First-principles data

wurtzite AlN in P63mc, Zr on Al's site next to a vacancy of N, charge -2 by r²SCAN (remark: such values missed their lab check) -> initial-state chemical shift of the nitrogen 1s binding energy for one atom 2.6 Å from the centre of the defect, referenced to the perfect lattice -1.14 eV, average change in nitrogen 1s binding energy from its perfect-crystal value for 2 atoms 2.7 Å from the defect center (initial-state approximation) -1.13 eV, initial-state chemical shift of the nitrogen 1s binding energy for one atom 2.9 Å from the centre of the defect, referenced to the perfect lattice -0.68 eV, average change in nitrogen 1s binding energy from its perfect-crystal value for 4 atoms 3.3 Å from the defect center (initial-state approximation) -1.25 eV, average change in nitrogen 1s binding energy from its perfect-crystal value for 2 atoms 3.6 Å from the defect center (initial-state approximation) -1.00 eV, average change in nitrogen 1s binding energy from its perfect-crystal value for 2 atoms 3.8 Å from the defect center (initial-state approximation) -0.83 eV